According to DFT-r2SCAN, CuCa2N2 [I4/mmm] has an a-axis lattice constant of 3.531 Å and a c-axis lattice parameter of 12.29 Å.

At the r2SCAN+D3(BJ) level, a substitutional Sn impurity at the Bi site (site 1 of 3) in Bi3SbSe3Te3 [Cm] (1 in every 12 substituted) shows a substitution energy of 0.38 eV.